Calculated properties

hexagonal ZrLa3Sb5 (P6_3/mcm, #193), r2SCAN-relaxed structure | LAK + Boltzmann transport with a constant mean free path (remark: the same calculation in r2SCAN missed its lab check; without dispersion, so weakly bound layers or chains may lie too far apart; may not be converged; so anisotropic that a polycrystal's value can lie far from the mean) | ordinary Hall coefficient R0 at 295 K in a weak field parallel to a (negative for electron-like carriers) 12.1 ×10⁻¹⁰ m³/C | low-field ordinary Hall coefficient RH at 295 K for B ∥ c -2.79 ×10⁻¹⁰ m³/C | 295 K ordinary Hall coeff. (low field, avg. over directions, − for electrons, + for holes) 7.14 ×10⁻¹⁰ m³/C
aqueous-phase Ge–Si bond scission in the SiGe cluster model Ge(SiH3)(OH)2-SiH3 by HO2⁻ without O–O cleavage in the anion, associative pathway, 3 additional explicit waters, etchant concentration 1 mol/L | ωB97M-V/C-PCM//B3LYP-D4 (remark: this method missed its lab check; the change with temperature is unreliable; ωB97M-V's barriers for Ge and SiGe are far above those from measured etch rates) | log10 of the Eyring rate constant per bond (s⁻¹) at 80 °C and 1 M etchant -1.0
OH⁻ attack on cluster-modeled low-k organosilicate (Si(OSiH3)2(CH3)-OSiH3) in water with Si-O bond rupture, associative pathway, 3 additional explicit waters, etchant concentration 1 mol/L | ωB97M-V/SMD//B3LYP-D4 (remark: this method missed its lab check) | gas-phase electronic contribution to ΔG‡ at 25 °C -91.0 kJ mol⁻¹ | implicit solvation term in ΔG‡ (25 °C) 69.3 kJ mol⁻¹ | contribution of the zero-point energy change to the free energy of activation at 25 °C 15.9 kJ mol⁻¹ | thermal enthalpy component of the free energy barrier at 25 °C -5.1 kJ mol⁻¹ | −TΔ‡S (25 °C) 66.7 kJ mol⁻¹
the gas-phase silylation Nb(CH3O)5 + Si2H6 → Nb(CH3O)4(SiH3) + SiH3OCH3 | transition-state theory with Eckart tunneling on ωB97M-V//ωB97X-D3(BJ) (remark: not checked against measurements) | log10 of the bimolecular rate constant in cm³/(molecule·s) at 100 °C (high-pressure limit) -26.9 | log10 of the bimolecular rate constant in cm³/(molecule·s) at 200 °C (high-pressure limit) -24.5 | log10 of the bimolecular rate constant in cm³/(molecule·s) at 300 °C (high-pressure limit) -23.0 | log10 of the bimolecular rate constant in cm³/(molecule·s) at 400 °C (high-pressure limit) -21.8
interstitial H in a-InGaZnO4 at a reduced density of 5.24 g/cm³, charge: +1, geometry: hydroxyl, O–Ga: 1.88 Å, O–Zn: 2.17 Å, H to next O: 2.24 Å | DFT (r2SCAN) (remark: a learned potential made the glass; this method's wavenumbers just missed their lab check) | harmonic vibrational frequency of the O-H stretch 3632 1/cm | d(O–H) 0.972 Å | Bader charge of the hydrogen atom 0.60 e
cubic Y2O3 (Ia-3), vacancy of Y, charge 0, spin 1/2, on the Y site with 6 O at a mean 2.28 Å, about C2 symmetry, nucleus: Y with 6 O at 2.23 to 2.35 Å, 5.02 Å from the atom with the most spin, mean of 2 alike | hybrid DFT (HSE06) (remark: the isotropic part lacks core polarization) | A_iso(⁸⁹Y) -0.76 MHz | anisotropic ⁸⁹Y hyperfine parameter b (A∥ = a + 2b) -0.17 MHz
polar orthorhombic (Pca21) HfO2 with Ba on 3.12% of the cation sites and compensating vacancies on 1.56% of the O sites, (001)-oriented film at -3% epitaxial strain, biaxial, one Hf31BaO63 special quasirandom structure, uniform switching through the Pbcm phase, oxygen ions passing through the cation planes | r2SCAN+rVV10 | V‡ per cation site 32.13 Å^3 | calculated VBM–CBM gap (at the transition state) 4.13 eV
amorphous SiO2 with 4.1 OH per nm², carrying the product of O-H* + Mo(cht)(CO)3 → O-Mo(CO)3(cht·H)*, H2 adsorbed, 1.45 nm² cell, gas at 10 Pa | transition-state theory on optB88-vdW//r2SCAN+rVV10 (remark: not checked against measurements; one patch of a glass that a learned potential made; the slab has a lower form) | base-10 logarithm of the equilibrium fractional coverage of the intact adsorbate at 250 °C, without reactions -7.3
gas-phase dissociative ionization e⁻ + SiCl2(NHMe2) → SiCl2 + HNMe2⁺ + 2 e⁻ | CCSD(T)//ωB97X-D3(BJ) (remark: not checked against measurements) | thermodynamic threshold energy at 0 K 9.51 eV
interstitial H in non-crystalline Ga-Zn oxide of metal ratio Ga:Zn = 1:2, q = 0, O–H group with O–Ga = 1.91 Å, O–Zn = 1.99, 2.46 Å, H···O = 2.46 Å to the next O | DFT (r2SCAN) (remark: a learned potential made the glass) | d(O–H) 0.977 Å | Bader charge of the hydrogen atom 0.57 e
Al(CH3CH(CH2)CH3)2I adsorbed on the Al-terminated γ-TiAl(110) surface | optB88-vdW//rev-vdW-DF2 (remark: the same calculation in rev-vdW-DF2 missed its lab check; some starts fell apart, so it may be short-lived) | adsorbate binding energy (negative = attractive) -1.58 eV | formation energy relative to Al(s), CH4(g), HI(g) and H2(g) 2.30 eV
the reaction cyclo[CH(CH2CH3)CH2CH2CH2CH2]* → cyclo[C(CH2CH3)CH2CH2CH2CH2]* + H* on Ru/Si-terminated CsCl-type RuSi(110) | RPBE//rev-vdW-DF2 (remark: not checked against measurements) | reaction energy E_rxn, non-interacting separate adsorbates 1.02 eV
single Mo adatom on the Co(0001) surface whose outermost layer is one-quarter Au | RPBE (remark: functionals disagree on its spin; the added element's arrangement is assumed) | shortest interatomic distance to Co at the top of the lowest hopping barrier 2.22 Å | perpendicular height at the transition state for the most favourable hop, referenced to the clean surface's highest atom 1.48 Å | q_Bader(TS), lowest-barrier hop 0.56 e | absolute Hirshfeld spin moment of the adatom at the saddle point of the easiest hop 2.99 Bohr magnetons
cubic copper (Fm-3m, #225), interstitial B paired with interstitial O, pair at 4.26 Å in a cell of 108 lattice sites, no bridging host atoms, 6 Cu in the first shell of B, 6 in that of O | PBEsol on rescaled r2SCAN geometries (remark: not checked against measurements; the lone B has another site of nearly the same energy; may not be converged with the k-mesh) | binding energy (positive for attraction) 0.053 eV
Cu2O(100) with 5.6 bridging OH per nm² (a model of copper's native oxide), reaction Ru(dmpd)2 → C14H21Ru* + H* (by C-H scission; Ru(dmpd)2 = bis(2,4-dimethylpentadienyl)ruthenium), 1.43 nm² cell | r2SCAN+rVV10 (remark: this method missed its lab check on barriers) | reaction barrier from the adsorbed state 1.44 eV | TS energy relative to separated reactants 0.42 eV
cubic ruthenium monoaluminide (Pm-3m, #221), F_{i} defect, in equilibrium with F2 at 1 bar, compound phases excluded | r2SCAN+rVV10 on rescaled r2SCAN geometries (remark: not checked against measurements) | log10 of the fluorine solubility (atoms per host atom) at 100 °C -15.5 | log10 of the fluorine solubility (atoms per host atom) at 400 °C -10.1 | log10 of the fluorine solubility (atoms per host atom) at 800 °C -7.6
wurtzite AlN with Zn on 12.5% of the cation sites and Ge on 12.5% of the cation sites, stress-free, one quasi-random Al36Zn6Ge6N48 cell | r2SCAN+rVV10 | effective coordination number of N 3.9 | average bond length of N 1.896 Å
hexagonal aluminium nitride (P6_3mc, #186), cleavage along a (10-10) plane decorated with He interstitials, hexagonal wurtzite, helium sheet concentration 1.62 atoms per nm² or 1 for every 4 primitive 2D cells, uncharged cell, split between atomic planes spaced 1.79 Å, each surface exposing both Al and N | DFT (r2SCAN) (remark: on a k-mesh that may miss the band edges) | calculated band-gap energy at an unrelaxed cleavage opening of 0.25 Å 4.65 eV | calculated band-gap energy at an unrelaxed cleavage opening of 0.45 Å 4.36 eV | calculated band-gap energy at an unrelaxed cleavage opening of 0.65 Å 3.99 eV | calculated band-gap energy at an unrelaxed cleavage opening of 0.9 Å 3.45 eV | calculated band-gap energy at an unrelaxed cleavage opening of 1.4 Å 2.47 eV | calculated band-gap energy at an unrelaxed cleavage opening of 2.2 Å 1.77 eV
GaF3(01-12) at its sixfold site, reaction Ga* + 3 F* + 3 SiCl4(g) → Ga vacancy + GaCl3(g) + 3 SiFCl3(g) at a top Ga atom (originally bonded to 6 F), 2.01 nm² cell | ωB97M-V//r2SCAN+rVV10 (remark: r2SCAN+rVV10 missed its lab check on which materials etch) | ΔE_rxn per atom removed (overall reaction) 1.64 eV
monoclinic P21/c ZrO2 with 3.12% cation-site Sr doping and 1.56% of O sites vacant for charge compensation, in-plane cell vectors of the polar phase's (001) plane scaled by +3% biaxial strain, own orientation of lowest energy, one special quasi-random Zr31SrO63 cell | r2SCAN+rVV10 | effective coordination number of Sr 5.7 | average bond length of Sr 2.402 Å | effective coordination number of Zr 6.5 | average bond length of Zr 2.143 Å | effective coordination number of O 3.4 | average bond length of O 2.148 Å
the gas-phase dissociative electron attachment e⁻ + BMeI → BI + CH3⁻ | ωB97M-V//ωB97X-D3(BJ) (remark: not checked against measurements) | thermodynamic threshold energy at 0 K 2.92 eV
amorphous InGaZnO_x (In/Ga/Zn molar ratio 1/1/2), Zn atom (bonded to 5 O; to 4 O without the defect; 3.55 Å from the defect) at an O vacancy holding one H (charge -1; as H on metal; the missing O was bonded to 1 In, 1 Ga and 2 Zn; nearest metals Zn at 2.0 Å, Ga at 2.0 Å, In at 2.1 Å, Zn at 2.3 Å and Zn at 3.4 Å) | DFT (r2SCAN) (remark: such values missed their lab check; a learned potential made the glass; it may ionize in a larger cell; metals trap two of the electrons, and in HSE06 such forms are almost never as stable as charge +1; the sign means little, as η is near 1) | ⁶⁷Zn NQCC (C_Q) 15.1 MHz | asymmetry parameter of the nuclear quadrupole interaction 0.96
gas-phase dissociative electron attachment e⁻ + IrMe(CO) → Ir(CO)⁻ + CH3 | PBE0-D3(BJ)//ωB97X-D3(BJ) (remark: not checked against measurements) | thermodynamic threshold energy at 0 K 1.20 eV
amorphous InGaZnO_x (In/Ga/Zn molar ratio 2/1/3), Zn atom (neighbours O at 1.96, 1.99 and 2.08 Å; H at 1.61 Å; nearest metal Zn at 2.89 Å; 1.61 Å from the defect) at an O vacancy holding one H (charge -1; as H on metal; the missing O was bonded to 1 In and 2 Zn; nearest metals Zn at 1.9 Å, Zn at 2.2 Å, In at 2.4 Å, In at 2.8 Å and Zn at 3.1 Å) | DFT (r2SCAN) (remark: not checked against measurements; a learned potential made the glass; it may ionize in a larger cell; metals trap two of the electrons, and in HSE06 such forms are almost never as stable as charge +1; without the cell's charged background, about 0.2 eV higher per unit of positive charge; with the core hole its sign may differ) | Zn 1s binding energy shift in the initial-state approximation, relative to the Zn mean in the pristine film 0.61 eV | initial-state zinc 1s core-electron binding energy minus that of the same atom without the defect -0.64 eV
S substituting for Al at the (211) twin boundary in θ-CuAl2, segregant areal density 1.36 nm^-2 | RPBE (remark: not checked against measurements; may include another fault beside the boundary) | segregation energy at the most favorable site relative to the corresponding bulk CuAl2 site, negative if segregating -0.31 eV
Ta(111)/wz-AlN(0001)/Ta(111) heterostructure under short-circuit conditions, tFE = 8 cation layers, Ta (bcc) strained to the FE, abrupt interfaces, single domain | RPBE on r2SCAN+rVV10 geometries (remark: not checked against measurements; an electrode reconstructed) | out-of-plane E-field in the film (negative if depolarizing) 0.5 MV/cm
amorphous ternary oxide containing gallium and zinc in a mole ratio of 1 to 1, Zn atom (bonded to 4 O; to 5 O without the defect; 3.39 Å from the defect) at an O vacancy holding one H (charge +1; as H on metal; the missing O was bonded to 1 Ga and 3 Zn; nearest metals Zn at 1.7 Å, Zn at 1.8 Å, Zn at 2.6 Å, Ga at 3.2 Å and Ga at 3.2 Å) | LAK on r2SCAN geometries (remark: such values missed their lab check; a learned potential made the glass; includes a lasting rearrangement of the glass; the sign means little, as η is near 1) | ⁶⁷Zn NQCC (C_Q) 13.7 MHz
amorphous HfO2 film surface with an areal OH density of 6.7/nm², trichloro(cyclopentadienyl)hafnium adsorbed on a full inhibitor layer of (dimethylamino)trimethylsilane (bound by SiMe3(NMe2) + H* → SiC3H9* + C2H7N; 2.5 per nm²), in-plane cell area 1.19 nm² | transition-state theory on rev-vdW-DF2//r2SCAN+rVV10 (remark: not checked against measurements; one patch of a glass that a learned potential made; with estimated vibrations) | molecular desorption activation energy from the local Arrhenius slope at 250 °C 0.52 eV | log10 of the molecular desorption rate constant in s⁻¹ at 150 °C 11.5 | log10 of the molecular desorption rate constant in s⁻¹ at 250 °C 12.7
wurtzite AlN alloyed with B and Y at 4.17% and 4.17% of the cation sites, respectively, cell and ions relaxed to zero stress, single Al44B2Y2N48 SQS cell | hybrid DFT (HSE06) (remark: this method missed its lab check) | calculated VBM–CBM gap (counting any defect levels) 5.40 eV
Mg_Si in NiSi(111) (Ni/Si-terminated, site depth 2.5 Å), indexed with b < a < c | rev-vdW-DF2 (remark: this method missed its lab check on pure metals) | Mg_Si defect formation energy with chemical potentials from solid Mg and solid Si 0.67 eV | solute segregation energy (zero at the corresponding site 4.9 Å deep, negative where this site is more stable) 0.04 eV
elementary step HCHO* + * → CH2* + O* on CoSi2(111) with Si termination | harmonic transition-state theory on r2SCAN+rVV10//rev-vdW-DF2 (remark: the same calculation in rev-vdW-DF2 missed its lab check on barriers) | log10(kf/s⁻¹) at 200 °C 7.9 | log10(kf/s⁻¹) at 300 °C 8.8 | log10(kf/s⁻¹) at 400 °C 9.5 | log10 of the reverse reaction rate per site in s⁻¹ at unit coverages and 300 °C 3.7 | base-10 logarithm of the reactive sticking coefficient at 300 °C 0.0
GaAs(110) (initially clean) + 8.9 HF(ads) per nm², 1.35 nm² slab cell | HSE06//r2SCAN+rVV10 (remark: r2SCAN+rVV10 missed its lab check on level shifts) | vacuum level offset between the modified and unmodified surfaces (modified minus unmodified), referenced to the bulk-like region of the slab 1.07 eV